Simulation summary

Compound, Case, Functional, Remark, XPS chemical shift ΔEb of the Ga 2p level relative to its mean in the defect-free film [eV]
low-density non-crystalline InGaZnO4 (mass density 5.53 g/cm³), "Ga atom (neighbours O at 1.82, 1.83 and 1.85 Å; H at 1.63 Å; nearest metal Zn at 3.10 Å; 1.63 Å from the defect) at an O vacancy holding one H (charge +1; as H on metal; the missing O was bonded to 1 Ga and 2 Zn; nearest metals Zn at 2.1 Å, Ga at 2.2 Å, Zn at 2.5 Å, Zn at 3.3 Å and Ga at 3.8 Å)", HSE06 ΔSCF on r2SCAN geometries, "not checked against measurements; a learned potential made the glass; includes a lasting rearrangement of the glass; without the cell's charged background, about 0.2 eV higher per unit of positive charge", -0.35